DFT results

La6Al2Sn in Immm | DFT (r2SCAN) | per-atom electron population of the occupied La(5d) states: 2.1 | occupied La 5d band center relative to the Fermi level: -1.14 eV | per-atom electron population of the occupied La(4f) states: 0.1 | occupied La 4f band center relative to the Fermi level: -0.79 eV | per-atom electron population of the occupied Al(3p) states: 2.1 | occupied Al 3p band center relative to the Fermi level: -1.21 eV
RbMnThS3 in Cmcm | r²SCAN+rVV10 | per-atom electron population of the occupied Rb(4p) states: 6.0 | occupied Rb 4p band center relative to the Fermi level: -12.48 eV | per-atom electron population of the occupied Mn(3d) states: 5.5 | occupied Mn 3d band center relative to the Fermi level: -3.36 eV | per-atom electron population of the occupied Th(6d) states: 2.5 | per-atom electron population of the occupied Th(5f) states: 0.6
TaV3Mn4 in Pmmm | DFT (r2SCAN) | per-atom electron population of the occupied Ta(5d) states: 4.1 | occupied Ta 5d band center relative to the Fermi level: -2.75 eV | per-atom electron population of the occupied V(3d) states: 3.9 | occupied V 3d band center relative to the Fermi level: -2.02 eV | per-atom electron population of the occupied Mn(3d) states: 5.8 | occupied Mn 3d band center relative to the Fermi level: -2.42 eV
C22H36MnN6O12 in P-1 | r²SCAN+rVV10 | per-atom electron population of the occupied N(2p) states: 3.3 | mean energy of the filled nitrogen 2p states measured from the valence band edge: -6.21 eV | per-atom electron population of the occupied H(1s) states: 0.6 | mean energy of the filled hydrogen 1s states measured from the valence band edge: -6.75 eV | per-atom electron population of the occupied Mn(3d) states: 5.2 | mean energy of the filled manganese 3d states measured from the valence band edge: -1.93 eV
SrCa2Ga3 in Cmmm | DFT (r2SCAN) | per-atom electron population of the occupied Ga(4s) states: 1.6 | occupied Ga 4s band center relative to the Fermi level: -5.80 eV | per-atom electron population of the occupied Ga(4p) states: 2.7 | occupied Ga 4p band center relative to the Fermi level: -1.35 eV
Cs6CrAs4 in P63mc | r²SCAN+rVV10 | per-atom electron population of the occupied Cs(5p) states: 5.9 | mean energy of the filled cesium 5p states measured from the valence band edge: -9.98 eV | per-atom electron population of the occupied Cr(3d) states: 5.1 | mean energy of the filled chromium 3d states measured from the valence band edge: -2.15 eV | per-atom electron population of the occupied As(4s) states: 1.7 | mean energy of the filled arsenic 4s states measured from the valence band edge: -9.81 eV
MnCoNiSi in F-43m | DFT (r2SCAN) | per-atom electron population of the occupied Mn(3d) states: 5.7 | occupied Mn 3d band center relative to the Fermi level: -3.20 eV | per-atom electron population of the occupied Co(3d) states: 7.9 | occupied Co 3d band center relative to the Fermi level: -2.97 eV | per-atom electron population of the occupied Ni(3d) states: 8.8 | occupied Ni 3d band center relative to the Fermi level: -3.34 eV
Y2ZrRh2 in Immm | DFT (r2SCAN) | per-atom electron population of the occupied Y(4d) states: 1.9 | occupied Y 4d band center relative to the Fermi level: -1.98 eV | per-atom electron population of the occupied Zr(4d) states: 3.0 | occupied Zr 4d band center relative to the Fermi level: -2.15 eV | per-atom electron population of the occupied Rh(4d) states: 8.4 | occupied Rh 4d band center relative to the Fermi level: -2.79 eV
SrLa3Ga2 in Pmc2_1 | DFT (r2SCAN) | per-atom electron population of the occupied La(5d) states: 2.2 | occupied La 5d band center relative to the Fermi level: -1.36 eV | per-atom electron population of the occupied La(4f) states: 0.1 | occupied La 4f band center relative to the Fermi level: -0.87 eV | per-atom electron population of the occupied Ga(4s) states: 1.3 | occupied Ga 4s band center relative to the Fermi level: -5.77 eV
MnIrBr6 in P-31m | r²SCAN+U+rVV10 | per-atom electron population of the occupied Mn(3d) states: 5.2 | occupied Mn 3d band center relative to the Fermi level: -3.67 eV | per-atom electron population of the occupied Ir(5d) states: 7.5 | occupied Ir 5d band center relative to the Fermi level: -2.74 eV | per-atom electron population of the occupied Br(4p) states: 5.3 | occupied Br 4p band center relative to the Fermi level: -2.55 eV
V2CoGe in P2_1/m | DFT (r2SCAN) | per-atom electron population of the occupied Ge(4p) states: 3.3 | occupied Ge 4p band center relative to the Fermi level: -4.23 eV
Ta3NbIn2C2 in P3m1 | DFT (r2SCAN) | per-atom electron population of the occupied In(5p) states: 2.2 | occupied In 5p band center relative to the Fermi level: -3.72 eV | per-atom electron population of the occupied C(2p) states: 3.2 | occupied C 2p band center relative to the Fermi level: -5.23 eV
Ba8AuSb5 in I-4 | r²SCAN+rVV10 | per-atom electron population of the occupied Ba(5p) states: 6.0 | mean energy of the filled barium 5p states measured from the valence band edge: -13.40 eV | per-atom electron population of the occupied Au(5d) states: 9.9 | mean energy of the filled gold 5d states measured from the valence band edge: -3.93 eV | per-atom electron population of the occupied Sb(5s) states: 1.8 | mean energy of the filled antimony 5s states measured from the valence band edge: -7.66 eV
CsPaIrO6 in Imma | DFT (r2SCAN) | per-atom electron population of the occupied Cs(5p) states: 5.9 | mean energy of the filled cesium 5p states measured from the valence band edge: -7.09 eV | per-atom electron population of the occupied Pa(6d) states: 1.6 | mean energy of the filled protactinium 6d states measured from the valence band edge: -3.37 eV | per-atom electron population of the occupied Pa(5f) states: 1.5 | mean energy of the filled protactinium 5f states measured from the valence band edge: -2.01 eV
C10H12CdN2O8S2 in P2_1/c | r²SCAN+rVV10 | per-atom electron population of the occupied N(2p) states: 3.7 | mean energy of the filled nitrogen 2p states measured from the valence band edge: -3.79 eV | per-atom electron population of the occupied H(1s) states: 0.6 | mean energy of the filled hydrogen 1s states measured from the valence band edge: -5.64 eV | per-atom electron population of the occupied Cd(4d) states: 10 | mean energy of the filled cadmium 4d states measured from the valence band edge: -5.72 eV
Zn2GaO2N in Cmc2_1 | DFT (r2SCAN) | per-atom electron population of the occupied Zn(3d) states: 9.9 | mean energy of the filled zinc 3d states measured from the valence band edge: -4.86 eV | per-atom electron population of the occupied Ga(4s) states: 0.7 | mean energy of the filled gallium 4s states measured from the valence band edge: -6.69 eV | per-atom electron population of the occupied Ga(4p) states: 0.9 | mean energy of the filled gallium 4p states measured from the valence band edge: -3.77 eV